Simulation summary

Ca-Zn-Ga compound CaZnGa [P6_3/mmc] by PET-OMAD-S (machine-learned potential) → incompressibility 47 GPa
LuC8 (lutetium carbide) [P6/mmm] by N12-SX → mean density of states in a window of roughly ±0.2 eV centred on E_F 0.147 states/eV per atom
MgAl2GeO6 [R3] by SevenNet-l3i5 (machine-learned potential) → mean atomic volume 9 Å³/atom
NbCoSi [F-43m] by M06-SX → mean atomic volume 14 Å³/atom
Ti2PdTe3Se3 [R3] by optB88-vdW → mean atomic volume 26 Å³/atom
SrCaNBr [R-3m] by r2SCAN (remark: without LO-TO splitting) → highest-frequency Γ mode without LO–TO splitting 472 cm^-1
CaSnS3 (calcium tin sulfide) [Pnma] by PBEsol → wavenumber of the lowest-lying optical phonon at the Brillouin zone centre (negative if imaginary) -54.82 cm^-1
Ba2CaO3 [C2/c], +1.2% shear strain between [001] and [010] by PET-OMAD-S+D3(BJ) (machine-learned potential) → strain energy E_s 0.219 meV per atom, σ_shear 0.311 GPa
TiNbVW [F-43m], at 3 GPa by LDA → mean atomic volume 15 Å³/atom
ZrNbAl4 [F-43m] by LDA → formation energy -0.4 eV atom⁻¹
Li2HgSnTeSe3 [Cm] by r2SCAN → mean atomic volume 28 Å³/atom
Ni-Ti-Al compound NiTiAl2 [P3m1] by HSE06 → mean atomic volume 15 Å³/atom